DFT results

According to r²SCAN, SnB2VO6 (R-3) (-2.4% uniaxial strain along [0001]) has a maximum site-projected spin moment of 1.068 Bohr magnetons, an E_strain of 2.007 meV atom⁻¹ and a uniaxial normal stress (compression negative) of -2.170 GPa.
According to r2SCAN+D3(BJ), Sn3S5Te (P3m1) has a cell volume per atom of 24.4 Å³/atom.
According to SCAN, Sc3In (Pm-3m) has a calculated bandgap energy of 0.00 eV.
At the AM05 level, TaSTe (F-43m) (same cell size and shape as HfSTe) shows an electronic density of states near the Fermi level (within about 0.4 eV) of 0.625 states/eV per atom.